At the r2SCAN+rVV10 level, ordered InSe0.25S0.75 (Pmn21, #31) shows a mean atomic volume of 30.2 Å3/atom. According to r2SCAN, HoHfB4 (P6/mmm, #191) has a mass per unit volume of 9.92 g/cc, a decomposition energy (negative if stable) of -17 meV per atom and a density of states at the Fermi level of 0.20 per eV per atom. According to r2SCAN, the (112) surface of LaAgSb2 (P4/nmm) has a work function of 4.13 eV. At the r2SCAN+U level, orthorhombic perovskite lanthanum chromite shows a magnetization M of 0.00 Bohr magnetons per atom.